Compound; Symmetry; System; Method; Remark; Result; observed
monoclinic Ni₈PdPtFe₂; Pm; -3% uniaxial strain parallel to [001]; PBE; -; "density of electronic states g(E) within roughly 0.4 eV on either side of the Fermi level 1.087 states/eV per atom; spin polarization near the Fermi level -55.37 %; largest atomic spin magnetic moment 2.942 μ_B; strain energy Es 6.047 meV atom⁻¹; uniaxial stress (+ tensile, − compressive) -5.095 GPa"; -
cubic MnS₂ (manganese disulfide); Fd-3m; -; PBE; -; "density of electronic states g(E) within roughly 0.4 eV on either side of the Fermi level 0.357 states/eV per atom; spin polarization near the Fermi level -9.89 %; largest atomic spin magnetic moment 2.664 μ_B"; MnS2 (pyrite, Pa-3): ordered moment = 5 μB (for Mn)
orthorhombic Sn₂CdPb₃Se₆; Cmmm; -; r2SCAN; doubtful; density of electronic states g(E) within roughly 0.4 eV on either side of the Fermi level 0.040 states/eV per atom; -
TaSi5C6; Pm; -; r2SCAN; -; density of electronic states g(E) within roughly 0.4 eV on either side of the Fermi level 0.196 states/eV per atom; -
monoclinic V₂FeCuO₇; C2; (010) biaxial strain, ε = +2.4%; PBEsol; -; "density of electronic states g(E) within roughly 0.4 eV on either side of the Fermi level 0.453 states/eV per atom; spin polarization near the Fermi level -58.44 %; largest atomic spin magnetic moment 3.795 μ_B; strain energy Es 5.023 meV atom⁻¹; average in-plane stress (tensile positive) 3.132 GPa"; -
monoclinic Sn₂CdSe₂Te; C2; -; SCAN; -; density of electronic states g(E) within roughly 0.4 eV on either side of the Fermi level 0.117 states/eV per atom; -
trigonal W₃NbS₄Se₄; P3m1; -; SCAN; -; density of electronic states g(E) within roughly 0.4 eV on either side of the Fermi level 0.190 states/eV per atom; -
orthorhombic HgMn₂S₃; Imm2; ferromagnetic order; PBE; -; "density of electronic states g(E) within roughly 0.4 eV on either side of the Fermi level 0.140 states/eV per atom; spin polarization near the Fermi level -11.09 %; largest atomic spin magnetic moment 4.319 μ_B"; -
hexagonal Mn₂Hf; P6₃/mmc; -; PBEsol; -; density of electronic states g(E) within roughly 0.4 eV on either side of the Fermi level 1.244 states/eV per atom; -
orthorhombic CrWO₄; Cmmm; +1.5% uniaxial strain parallel to [001]; LAK; -; "density of electronic states g(E) within roughly 0.4 eV on either side of the Fermi level 0.163 states/eV per atom; largest atomic spin magnetic moment 2.852 μ_B"; -
Ga (gallium); -; two-dimensional (2D) nanosheet; WC; doubtful; density of electronic states g(E) within roughly 0.4 eV on either side of the Fermi level 0.377 states/eV per atom; -
hexagonal TiWTaN₃; P-62m; -; r2SCAN; -; density of electronic states g(E) within roughly 0.4 eV on either side of the Fermi level 0.133 states/eV per atom; -
tetragonal PtCo₂RuSi₈; P4/mmm; -; SCAN; -; density of electronic states g(E) within roughly 0.4 eV on either side of the Fermi level 0.278 states/eV per atom; -
monoclinic MoNbGe₂Si₂; Pm; (001) biaxial strain, ε = +0.75%; PBE; -; "density of electronic states g(E) within roughly 0.4 eV on either side of the Fermi level 0.350 states/eV per atom; strain energy Es 1.803 meV atom⁻¹; average in-plane stress (tensile positive) 2.419 GPa"; -
cubic TlCsBr₃; Fm-3m; constrained to the CsTlCl₃ lattice; PBEsol; doubtful; density of electronic states g(E) within roughly 0.4 eV on either side of the Fermi level 0.178 states/eV per atom; -
monoclinic TaWSeTe₃; Pm; -; LAK; -; density of electronic states g(E) within roughly 0.4 eV on either side of the Fermi level 0.369 states/eV per atom; -
orthorhombic Zr₂CN; Pnnm; -; SCAN; -; density of electronic states g(E) within roughly 0.4 eV on either side of the Fermi level 0.306 states/eV per atom; -
orthorhombic BiAgMg₂O₄; Pmc2₁; -; PBE; -; density of electronic states g(E) within roughly 0.4 eV on either side of the Fermi level 0.273 states/eV per atom; -
hexagonal Zr₅HfN₆; P-6m2; -; PBE; -; density of electronic states g(E) within roughly 0.4 eV on either side of the Fermi level 0.272 states/eV per atom; -
tetragonal CdTi₂Si; P4/mmm; -; r2SCAN; -; "density of electronic states g(E) within roughly 0.4 eV on either side of the Fermi level 0.680 states/eV per atom; relative energy E_rel (reference: Pmmm ordering) 22.51 meV atom⁻¹"; -
hexagonal Hf₅Si₃; P6₃/mcm; -; PBE; -; density of electronic states g(E) within roughly 0.4 eV on either side of the Fermi level 0.473 states/eV per atom; -
monoclinic Pt₄MoNbSi₆; Pm; -; PBEsol; -; density of electronic states g(E) within roughly 0.4 eV on either side of the Fermi level 0.220 states/eV per atom; -
TiMnS4; P21/c; -; PBEsol; -; "density of electronic states g(E) within roughly 0.4 eV on either side of the Fermi level 0.729 states/eV per atom; spin polarization near the Fermi level -17.51 %; largest atomic spin magnetic moment 1.859 μ_B"; -
hexagonal AlTa₃C₂; P6₃/mmc; (10-10) biaxial strain, ε = +1.2%; PBE; -; "density of electronic states g(E) within roughly 0.4 eV on either side of the Fermi level 0.209 states/eV per atom; strain energy Es 5.310 meV atom⁻¹; average in-plane stress (tensile positive) 5.323 GPa"; -
C14 TiZn2; P63/mmc; +3% biaxial strain in the (0001) plane; optB86b-vdW; doubtful; density of electronic states g(E) within roughly 0.4 eV on either side of the Fermi level 1.116 states/eV per atom; -
monoclinic PtMn₃Te₄; C2/m; ferromagnetic order; r²SCAN+rVV10; -; "density of electronic states g(E) within roughly 0.4 eV on either side of the Fermi level 0.501 states/eV per atom; spin polarization near the Fermi level -1.16 %; largest atomic spin magnetic moment 3.952 μ_B"; -
trigonal ordered Hf₀.₅Zr₀.₅Cr₂N₃; P3m1; constrained to the HfZrTi₄N₆ lattice; PBE; doubtful; density of electronic states g(E) within roughly 0.4 eV on either side of the Fermi level 0.878 states/eV per atom; -
trigonal ordered NbWS₃.₅Se₀.₅; P3m1; -; GFN1-xTB (tight binding); -; density of electronic states g(E) within roughly 0.4 eV on either side of the Fermi level 0.532 states/eV per atom; -
TaWMo2Se8; Cm; +1.5% uniaxial strain along [010]; r²SCAN+rVV10; doubtful; density of electronic states g(E) within roughly 0.4 eV on either side of the Fermi level 0.247 states/eV per atom; -
rhombohedral ordered CoGe₀.₆₂₅Si₀.₃₇₅; R3; +6.75% shear deformation between [0001] and [1-100]; RPBE; -; density of electronic states g(E) within roughly 0.4 eV on either side of the Fermi level 0.474 states/eV per atom; -
Mg14SnSb; Amm2; -; MS2; -; density of electronic states g(E) within roughly 0.4 eV on either side of the Fermi level 0.404 states/eV per atom; -
monoclinic NbW₂CN₂; Pm; -; TPSS; -; density of electronic states g(E) within roughly 0.4 eV on either side of the Fermi level 0.373 states/eV per atom; -